At the PBE0-D3(BJ) level, the gas-phase reaction Ta(NtBu)H(NMe2)2 → Ta(NtBu)(NMe2) + HNMe2 shows an imaginary frequency of the transition state (absolute value) of 1017 1/cm, a Ta···H separation in the TS structure for the bond undergoing scission of 1.955 Å, a Ta···N separation in the TS structure for the bond undergoing scission of 2.089 Å and a transition-state N-H bond length (bond being formed) of 1.253 Å.
According to PBE0-D3(BJ), the gas-phase reaction Si(tBu)(NMe2)3 → SiH(NMe2)3 + Me2C=CH2 has an imaginary frequency of the transition state (absolute value) of 657 1/cm, a C···H separation in the TS structure for the bond undergoing scission of 1.664 Å, a Si···C separation in the TS structure for the bond undergoing scission of 2.381 Å and a transition-state Si-H bond length (bond being formed) of 1.596 Å.
According to PBE0-D3(BJ), the gas-phase reaction Si(NMe2)3(NEtMe) → Si(NHMe)(NMe2)3 + C2H4 has an imaginary frequency of the transition state (absolute value) of 790 1/cm, a C···H separation in the TS structure for the bond undergoing scission of 1.764 Å, a N···C separation in the TS structure for the bond undergoing scission of 1.562 Å and a transition-state N-H bond length (bond being formed) of 1.125 Å.
At the PBE0-D3(BJ) level, the gas-phase reaction Cr(Me-amd)3 + H2O → Cr(OH)(Me-amd)2 + HMe-amd (Me-amd: N,N'-dimethylacetamidinato) shows an imaginary frequency of the transition state (absolute value) of 153 1/cm, an O···H separation in the TS structure for the bond undergoing scission of 0.992 Å, a Cr···N separation in the TS structure for the bond undergoing scission of 2.597 Å, a transition-state N-H bond length (bond being formed) of 1.724 Å and a transition-state Cr-O bond length (bond being formed) of 2.643 Å.
According to PBE0-D3(BJ), the gas-phase reaction SiH3(iPr) → SiH2 + C3H8 has an imaginary frequency of the transition state (absolute value) of 1137 1/cm, a Si···H separation in the TS structure for the bond undergoing scission of 1.491 Å, a Si···C separation in the TS structure for the bond undergoing scission of 2.298 Å and a transition-state C-H bond length (bond being formed) of 1.593 Å.
According to PBE0-D3(BJ), the gas-phase reaction GeMe3(vinyl) → GeHMe3 + C2H2 has an imaginary frequency of the transition state (absolute value) of 308 1/cm, a C···H separation in the TS structure for the bond undergoing scission of 1.230 Å, a Ge···C separation in the TS structure for the bond undergoing scission of 3.148 Å and a transition-state Ge-H bond length (bond being formed) of 1.760 Å.
According to PBE0-D3(BJ), the gas-phase reaction Al(CH3CH(CH2)CH3)2(acac) → AlH(CH3CH(CH2)CH3)(acac) + CH3C(CH2)CH3 (acac: acetylacetonate) has an imaginary frequency of the transition state (magnitude) of 600 1/cm, a TS C···H distance (bond cleavage) of 1.598 Å, a TS Al···C distance (bond cleavage) of 2.202 Å and a forming Al-H bond distance at the TS of 1.687 Å.
At the PBE0-D3(BJ) level, the gas-phase reaction SbH2(NH2) → SbH + NH3 shows an imaginary frequency of the transition state (absolute value) of 1585 1/cm, a Sb···H separation in the TS structure for the bond undergoing scission of 1.809 Å, a Sb···N separation in the TS structure for the bond undergoing scission of 2.218 Å and a transition-state N-H bond length (bond being formed) of 1.450 Å.
At the PBE0-D3(BJ) level, the gas-phase reaction AlCl2(OEt) → AlHCl2 + MeCHO shows an imaginary frequency of the transition state (absolute value) of 289 1/cm, a C···H separation in the TS structure for the bond undergoing scission of 2.042 Å, an Al···O separation in the TS structure for the bond undergoing scission of 1.883 Å and a transition-state Al-H bond length (bond being formed) of 1.637 Å.
According to PBE0-D3(BJ), the gas-phase reaction SiMe3(NHtBu) → SiMe3(NH2) + Me2C=CH2 has an imaginary frequency of the transition state (absolute value) of 787 1/cm, a C···H separation in the TS structure for the bond undergoing scission of 1.768 Å, a N···C separation in the TS structure for the bond undergoing scission of 1.631 Å and a transition-state N-H bond length (bond being formed) of 1.110 Å.
According to PBE0-D3(BJ), the gas-phase reaction Sb(OMe)3 + H2O → Sb(OH)(OMe)2 + MeOH has an imaginary frequency of the transition state (absolute value) of 531 1/cm, an O···H separation in the TS structure for the bond undergoing scission of 1.338 Å, a Sb···O separation in the TS structure for the bond undergoing scission of 2.144 Å, a transition-state O-H bond length (bond being formed) of 1.104 Å and a transition-state Sb-O bond length (bond being formed) of 2.193 Å.
At the PBE0-D3(BJ) level, the gas-phase reaction SeH(OiPr) → Se + iPrOH shows an imaginary frequency of the transition state (absolute value) of 1516 1/cm, a Se···H separation in the TS structure for the bond undergoing scission of 1.589 Å, a Se···O separation in the TS structure for the bond undergoing scission of 1.977 Å and a transition-state O-H bond length (bond being formed) of 1.307 Å.
At the PBE0-D3(BJ) level, the gas-phase reaction SeH(OH) → Se + H2O shows an imaginary frequency of the transition state (absolute value) of 1512 1/cm, a Se···H separation in the TS structure for the bond undergoing scission of 1.595 Å, a Se···O separation in the TS structure for the bond undergoing scission of 2.001 Å and a transition-state O-H bond length (bond being formed) of 1.302 Å.
According to PBE0-D3(BJ), the gas-phase reaction CaCp2 + H2O → CaCp(OH) + CpH has an imaginary frequency of the transition state (absolute value) of 708 1/cm, an O···H separation in the TS structure for the bond undergoing scission of 1.427 Å, a Ca···C separation in the TS structure for the bond undergoing scission of 2.899 Å, a transition-state C-H bond length (bond being formed) of 1.268 Å and a transition-state Ca-O bond length (bond being formed) of 2.139 Å.
According to PBE0-D3(BJ), the gas-phase reaction TiCp2Me2 + NH3 → TiCp2Me(NH2) + CH4 has an imaginary frequency of the transition state (absolute value) of 1347 1/cm, a N···H separation in the TS structure for the bond undergoing scission of 1.294 Å, a Ti···C separation in the TS structure for the bond undergoing scission of 2.590 Å, a transition-state C-H bond length (bond being formed) of 1.361 Å and a transition-state Ti-N bond length (bond being formed) of 2.229 Å.
At the PBE0-D3(BJ) level, the gas-phase reaction P(OMe)3 + NH3 → P(NH2)(OMe)2 + MeOH shows an imaginary frequency of the transition state (absolute value) of 360 1/cm, a N···H separation in the TS structure for the bond undergoing scission of 1.472 Å, a P···O separation in the TS structure for the bond undergoing scission of 2.053 Å, a transition-state O-H bond length (bond being formed) of 1.058 Å and a transition-state P-N bond length (bond being formed) of 1.936 Å.
According to PBE0-D3(BJ), the gas-phase reaction SiH2I2 → SiI2 + H2 has an imaginary frequency of the transition state (magnitude) of 1336 1/cm, a shortest Si-H distance in the transition state (breaking bond) of 1.512 Å, a longest Si-H distance in the transition state (breaking bond) of 1.658 Å and a transition-state H–H distance for the bond being formed of 1.203 Å.
At the PBE0-D3(BJ) level, the gas-phase reaction TeH(NMe2) → Te + HNMe2 shows an imaginary frequency of the transition state (absolute value) of 1435 1/cm, a Te···H separation in the TS structure for the bond undergoing scission of 1.741 Å, a Te···N separation in the TS structure for the bond undergoing scission of 2.161 Å and a transition-state N-H bond length (bond being formed) of 1.538 Å.
At the PBE0-D3(BJ) level, the gas-phase reaction Ge(iPr-amd)2 + H2O → Ge(OH)(iPr-amd) + HiPr-amd (iPr-amd: N,N'-diisopropylacetamidinato) shows an imaginary frequency of the transition state (absolute value) of 656 1/cm, an O···H separation in the TS structure for the bond undergoing scission of 1.165 Å, a Ge···N separation in the TS structure for the bond undergoing scission of 2.964 Å, a transition-state N-H bond length (bond being formed) of 1.313 Å and a transition-state Ge-O bond length (bond being formed) of 2.230 Å.
According to PBE0-D3(BJ), the gas-phase reaction HfCp2Cl2 + H2O → HfCp2Cl(OH) + HCl has an imaginary frequency of the transition state (absolute value) of 90 1/cm, an O···H separation in the TS structure for the bond undergoing scission of 1.064 Å, a Hf···Cl separation in the TS structure for the bond undergoing scission of 3.454 Å, a transition-state Cl-H bond length (bond being formed) of 1.734 Å and a transition-state Hf-O bond length (bond being formed) of 2.162 Å.
At the PBE0-D3(BJ) level, the gas-phase reaction POCl3 + H2O → POCl2(OH) + HCl shows an imaginary frequency of the transition state (absolute value) of 237 1/cm, an O···H separation in the TS structure for the bond undergoing scission of 1.026 Å, a P···Cl separation in the TS structure for the bond undergoing scission of 2.397 Å, a transition-state Cl-H bond length (bond being formed) of 1.845 Å and a transition-state P-O bond length (bond being formed) of 1.810 Å.
At the PBE0-D3(BJ) level, the gas-phase reaction Si2Cl6 + NH3 → SiCl3(NH2) + SiHCl3 shows an imaginary frequency of the transition state (absolute value) of 252 1/cm, a N···H separation in the TS structure for the bond undergoing scission of 1.079 Å, a R(Si-Si) at the transition state, bond breaking of 3.225 Å, a transition-state Si-H bond length (bond being formed) of 2.186 Å and a transition-state Si-N bond length (bond being formed) of 1.845 Å.
At the PBE0-D3(BJ) level, the gas-phase reaction Ru(EtCp)Et(CO)2 + NH3 → RuEt(NH2)(CO)2 + EtCpH shows an imaginary frequency of the transition state (absolute value) of 421 1/cm, a N···H separation in the TS structure for the bond undergoing scission of 1.615 Å, a Ru···C separation in the TS structure for the bond undergoing scission of 3.188 Å, a transition-state C-H bond length (bond being formed) of 1.192 Å and a transition-state Ru-N bond length (bond being formed) of 2.075 Å.
According to PBE0-D3(BJ), the gas-phase reaction Ge2H6 + HF → GeH2(GeH3)F + H2 has an imaginary frequency of the transition state (absolute value) of 1115 1/cm, a F···H separation in the TS structure for the bond undergoing scission of 1.285 Å, a Ge···H separation in the TS structure for the bond undergoing scission of 1.861 Å, a r_TS(H-H, forming) of 0.913 Å and a transition-state Ge-F bond length (bond being formed) of 2.101 Å.
According to PBE0-D3(BJ), the gas-phase reaction SnH3(NiPr2) → SnH3(NHiPr) + propene has an imaginary frequency of the transition state (absolute value) of 1086 1/cm, a C···H separation in the TS structure for the bond undergoing scission of 1.687 Å, a N···C separation in the TS structure for the bond undergoing scission of 1.586 Å and a transition-state N-H bond length (bond being formed) of 1.147 Å.
At the PBE0-D3(BJ) level, the gas-phase reaction Rh(dmap)3 + H2 → RhH(dmap)2 + Hdmap (dmap: 1-dimethylamino-2-propoxo) shows an imaginary frequency of the transition state (absolute value) of 1138 1/cm, a R(H-H) at the transition state, bond breaking of 1.015 Å, a Rh···O separation in the TS structure for the bond undergoing scission of 2.106 Å, a transition-state O-H bond length (bond being formed) of 1.338 Å and a transition-state Rh-H bond length (bond being formed) of 1.725 Å.
At the PBE0-D3(BJ) level, the gas-phase reaction cyclo[C(CH3)(SiI3)CHCHCHCH] → cyclo[C(CH2)CHCHCHCH] + SiHI3 shows an imaginary frequency of the transition state (magnitude) of 411 1/cm, a TS C···H distance (bond cleavage) of 1.707 Å, a TS Si···C distance (bond cleavage) of 2.458 Å and a forming Si-H bond distance at the TS of 1.529 Å.
According to PBE0-D3(BJ), the gas-phase reaction Rh(hfac)(chd) + H2 → RhH(chd) + Hhfac (chd: 1,3-cyclohexadiene, hfac: hexafluoroacetylacetonato) has an imaginary frequency of the transition state (absolute value) of 982 1/cm, a R(H-H) at the transition state, bond breaking of 1.063 Å, a Rh···O separation in the TS structure for the bond undergoing scission of 3.034 Å, a transition-state O-H bond length (bond being formed) of 1.223 Å and a transition-state Rh-H bond length (bond being formed) of 1.655 Å.
At the PBE0-D3(BJ) level, the gas-phase reaction Rh(Me-amd)3 + H2 → RhH(Me-amd)2 + HMe-amd (Me-amd: N,N'-dimethylacetamidinato) shows an imaginary frequency of the transition state (absolute value) of 360 1/cm, a R(H-H) at the transition state, bond breaking of 0.771 Å, a Rh···N separation in the TS structure for the bond undergoing scission of 2.795 Å, a transition-state N-H bond length (bond being formed) of 2.071 Å and a transition-state Rh-H bond length (bond being formed) of 2.327 Å.
At the PBE0-D3(BJ) level, the gas-phase reaction WO2Cl2 + H2 → WO2HCl + HCl shows an imaginary frequency of the transition state (absolute value) of 358 1/cm, a R(H-H) at the transition state, bond breaking of 1.180 Å, a W···Cl separation in the TS structure for the bond undergoing scission of 2.681 Å, a transition-state Cl-H bond length (bond being formed) of 1.423 Å and a transition-state W-H bond length (bond being formed) of 1.796 Å.
At the PBE0-D3(BJ) level, the gas-phase reaction Nb(OtBu)5 + NH3 → Nb(NH2)(OtBu)4 + tBuOH shows an imaginary frequency of the transition state (absolute value) of 644 1/cm, a N···H separation in the TS structure for the bond undergoing scission of 1.399 Å, a Nb···O separation in the TS structure for the bond undergoing scission of 2.279 Å, a transition-state O-H bond length (bond being formed) of 1.119 Å and a transition-state Nb-N bond length (bond being formed) of 2.200 Å.
According to PBE0-D3(BJ), the gas-phase reaction Ga(NEt2) → Ga(NHEt) + C2H4 has an imaginary frequency of the transition state (absolute value) of 1431 1/cm, a C···H separation in the TS structure for the bond undergoing scission of 1.562 Å, a N···C separation in the TS structure for the bond undergoing scission of 1.495 Å and a transition-state N-H bond length (bond being formed) of 1.222 Å.